formula, symmetry, system, lab value, theory, result
MgS (magnesium monosulfide), P42/mnm, -, -, r2SCAN, shear modulus 12 GPa; E-modulus 34 GPa
TaWC, P31m, -, -, r2SCAN, D_calc 15.97 g/cm^3; decomposition energy (negative if stable) 83 meV per atom; E_coh 8.22 eV/atom; density of states at the Fermi level 0.34 per eV per atom
Sn3SeS2, Pnma, "temperature: 900, bands: hse06, carriers: electrons, doping: 19", -, "strained cells' levels (r2SCAN, without spin-orbit coupling)", electron DP constant 2.3 eV
K3Ga3Sn12Ge8, Pm-3n, -, -, r2SCAN, bulk modulus 46 GPa
α-MoO3, Pnma, -, "density = 4.71 g/cm³ (molybdite, 299 K, X-ray density), cohesive energy = 2136 kJ/mol, or 5.535 eV per atom (orthorhombic, atomization energy at 0 K)", r2SCAN, D_calc 4.60 g/cm^3; decomposition energy (negative if stable) 28 meV per atom; E_coh 5.58 eV/atom
ZnMo2O4, Fd-3m, -, -, r2SCAN+U, theoretical electronic band gap 2.44 eV
MgBe7Te8, P213, -, -, r2SCAN+rVV10, volume per atom 23.6 Å³ per atom
Mg3NbN3F, Pm-3m, -, -, r2SCAN, width of the transparency window above the lowest plasmon 1.38 eV; width of the hyperbolic energy window 0.00 eV; C* (CIE L*C*h) 28; lightness in CIE L*a*b* colour space 28; red–green coordinate a* 22; CIE 1976 colour parameter b* -17
Cs3KHf2O6, P63/mcm, -, -, HSE06, "κph(300 K) along a from HSE06 Boltzmann transport calculations 3.29 W/m·K; phononic thermal conductivity κph parallel to the crystallographic b axis at 300 K from the BTE at the HSE06 level 3.29 W/m·K; HSE06 κph(300 K) along the crystallographic c axis from the Peierls–Boltzmann equation 1.61 W/m·K; mean free path above which phonons carry half of the heat at 300 K (Boltzmann transport, HSE06) 12.9 nm; Tr(κL)/3 of the isotope-pure crystal at 300 K from the phonon Boltzmann equation with HSE06 2.73 W/m·K; relative weight of the four-phonon channel in the scattering of phonons that carry heat, from HSE06-based Boltzmann transport at 300 K 10.0 %"
AgNpO4, P21/c, -, -, HSE06, theoretical electronic band gap 2.51 eV
Be2Ge5N8, C2/m, -, -, r2SCAN, net magnetic moment μ 0.00 Bohr magnetons per atom
Cr12O17S, C2, -, -, r2SCAN+U, D_calc 5.10 g/cm^3; decomposition energy (negative if stable) 61 meV per atom